DFT results

Task: estimate the PBE+D3 result for fluorite-type silica (at p = 8 GPa) (remark: doubtful: it includes the strain energy of another functional's geometry).
Answer: enthalpy relative to the Pa-3 structure 732.5 meV/atom